First-principles data

Calculations on HfTa$_{2}$Nb$_{2}$C$_{5}$ in No. 8 with PBEsol yield a density of states within about 0.4 eV of the Fermi energy of 0.313 states/eV per atom.